Computed values

HSE06 gives interstitial H near the Al2O3/In-terminated InAs(001) interface (2.0 Å into the InAs from interface 2, the lower cation-terminated (001) face of InAs against Al2O3, bonded to 1 As at charge +1, bonded to 1 In at charge -1) (remark: one site in one model; one charge is only metastable; includes a wider rearrangement of the stack; not converged with the cell's size; this method missed its lab check) an ε(+1/-1) − E_VBM, a-Al2O3 of 2.83 eV and a (+1/-1) charge transition level below the CBM of amorphous Al2O3 of 2.61 eV.

HSE06 predicts that substitutional tungsten (W_Ga) near the interface in an amorphous Al2O3-on-InGaZnO4 stack, both layers amorphous (d = 0.6 Å from interface 2 into a-InGaZnO4, local coordination 5 × O) (remark: one site in one model; one charge is only metastable; the glass itself may hold the carrier; not converged with the cell's size; an unsure charge correction) has an ε(+2/0) − E_VBM, a-Al2O3 of 3.17 eV and a (+2/0) charge transition level below the CBM of amorphous Al2O3 of 2.27 eV.

TASK predicts that interstitial O near the interface of amorphous Al2O3 on amorphous SiO2 (2.6 Å into the amorphous Al2O3 from interface 1, bonded to 1 Al + 1 Si at charge +1, bonded to 1 Al + 1 Si at charge -2) (remark: one site in one model; the glass itself may hold the carrier; includes a wider rearrangement of the stack; the defect moves or rebonds away from this site; not converged with the cell's size; its depth differs with its charge; the same calculation in HSE06 missed its lab check) has an ε(+1/-1) − E_VBM, a-Al2O3 of 0.00 eV.

HSE06 gives C_i point defect near the interface of a-Al2O3 on a-InGaZn4O7 (in amorphous Al2O3, 2.0 Å from interface 2, coordinated by 1 Al and 2 O in charge state +2 and by 2 Al and 1 O in charge state 0) (remark: one site in one model; one charge is only metastable; includes a wider rearrangement of the stack; not converged with the cell's size; this method missed its lab check) an ε(+2/0) − E_VBM, a-Al2O3 of 3.39 eV and a (+2/0) charge transition level below the CBM of amorphous Al2O3 of 2.04 eV.